Calculated properties

r2SCAN+U+rVV10 run on Zn2FeOCl5 in Amm2 finished: heat of formation = -1.3 eV atom⁻¹
r2SCAN+U run on AcF6Ni in No. 12 (remark: the magnetic order is undecided) finished: total magnetic moment per atom = 0.1 μ_B/atom
r2SCAN+rVV10 run on BrNSr2 in No. 166 finished: total magnetic moment per atom = 0.0 μ_B/atom
r2SCAN+U run on CuF6MnRb2 in No. 139 finished: crystallographic density Dx = 4.59 g/cm³, E_compound − E_competing phases = -2 meV per atom
r2SCAN run on Mg2NiZn in No. 12 finished: mean atomic volume = 16 Å^3/atom
PBE linear response, Monte Carlo run on MnSiSr in No. 129, transition: Néel finished: AFM transition temperature T_N from linear-response Jij = 221 K
r2SCAN run on CrMnP4Si2 in No. 7 finished: degree of spin polarisation of a current flowing in the best direction = 0.0 %, maximum altermagnetic spin splitting = 0.00 eV, average altermagnetic spin splitting = 0.000 eV, energy by which the lowest altermagnetic ordering is favored over its best non-AM competitor = -53.2 meV per magnetic atom
r2SCAN run on Ba3LiZn5 in No. 43 finished: calculated band gap = 0.0 eV
HSE06 run on BeCl5CsNa2 in No. 140 finished: calculated direct gap Eg^dir = 6.01 eV
r2SCAN+rVV10 run on FLaMnSi in No. 129 finished: total magnetic moment per atom = 0.0 μ_B/atom
vdW-DF3-opt2 run on Cu2O4P in No. 121 finished: ΔE for O2 release = 3.20 eV per molecule
r2SCAN run on BBe2LiO4 in No. 31 finished: heat of formation = -2.8 eV atom⁻¹
HSE06 run on B2LaO6Sc in No. 167 finished: calculated direct gap Eg^dir = 6.85 eV
r2SCAN run on CHf2Pb MAX phase finished: elastic shear modulus = 82 GPa, E-modulus = 205 GPa
DD-r2SCANH with spin-orbit coupling run on BiClTe in No. 186 finished: smallest vertical gap relative to the band gap Eg, both from DD-r2SCANH = 0.05 eV
PBE run on KLu3O5 in No. 63 finished: calculated direct gap Eg^dir = 3.25 eV
r2SCAN+U run on MgSb2O6 in P-31m finished: total magnetic moment per atom = 0.0 μ_B/atom
r2SCAN+rVV10 run on Ge3O4F4 in Pm finished: heat of formation = -2.2 eV atom⁻¹
r2SCAN+D4 run on P6SbSe3 in No. 1 finished: heat of formation = 0.0 eV atom⁻¹
r2SCAN+U run on LiAl2Cr3O8 in R3m, element: Li finished: energy above hull after full Li removal = 128 meV per atom
r2SCAN run on LiLuMo2O8 in No. 3 finished: crystallographic density Dx = 5.81 g/cm³, E_compound − E_competing phases = 30 meV per atom, cohesive energy = 5.89 eV atom⁻¹
PBE run on Er3Pd4Sn4 in No. 71 finished: heat of formation = -0.8 eV atom⁻¹
HSEsol run on Al2S2Te in No. 160 finished: mean atomic volume = 23 Å^3/atom
r2SCAN run on GdMnB4 in Cmmm finished: crystallographic density Dx = 7.17 g/cm³, cohesive energy = 5.95 eV atom⁻¹, total density of states (TDOS) at EF = 0.26 per eV per atom
optB86b-vdW run on PdCl2 in C2/c finished: total magnetic moment per atom = 0.0 μ_B/atom
r2SCAN run on Cl6FeNiRb in No. 149 finished: heat of formation = -1.4 eV atom⁻¹
r2SCAN run on VB2 in R-3m finished: total magnetic moment per atom = 0.0 μ_B/atom
PBE run on Hf3Nb2Ga3 in P63/mcm finished: heat of formation = -0.5 eV atom⁻¹
PBE run on AlNaTe2 in No. 140 finished: calculated direct gap Eg^dir = 1.30 eV
r2SCAN run on HfIrNi in No. 62 finished: heat of formation = -0.7 eV atom⁻¹
PBE run on Al6La2Pd9Sc2 in No. 166 finished: heat of formation = -0.8 eV atom⁻¹
r2SCAN run on Pd5Tl in No. 189 finished: total magnetic moment per atom = 0.0 μ_B/atom